- Sc6PTe3Se2 in C2/m, Y substituting for Sc (site 2 of 2), 1 in 18: r²SCAN substitution energy -0.30 eV
- NiGaSn in F-43m, germanium-for-gallium substitution, 1 in 8: r²SCAN substitution energy 0.42 eV
- LaRh2Zn5 in Immm, gallium-for-zinc substitution (9-fold site), 1 in 20: r²SCAN substitution energy -0.41 eV
- Pd5ZnSe in P4/mmm, chlorine-for-selenium substitution, 1 in 4: MS0 (remark: doubtful: it includes the strain energy of another functional's geometry) substitution energy 2.28 eV